Calculated properties

| crystal | case | method | remark | molecular desorption activation energy from the local Arrhenius slope at 250 °C [eV] | common logarithm of k$_{des}$ in s⁻¹ for the molecularly adsorbed species leaving intact at 150 °C | common logarithm of k$_{des}$ in s⁻¹ for the molecularly adsorbed species leaving intact at 250 °C | common logarithm of k$_{des}$ in s⁻¹ for the molecularly adsorbed species leaving intact at 350 °C |
|---|---|---|---|---|---|---|---|
| a-HfO$_{2}$ (6.7 OH/nm²) | HfCl4 adsorbed on a full inhibitor layer of dichlorodimethylsilane (bound by SiMe2Cl2 + H* → SiC2H6Cl* + HCl; 3.3 per nm²), less one molecule per cell,, A = 1.19 nm² per cell | transition-state theory on HSE06-D3(BJ)//r2SCAN+rVV10 | not checked against measurements; one patch of a glass that a learned potential made; with estimated vibrations | 1.29 | 2.4 | 5.4 | 7.4 |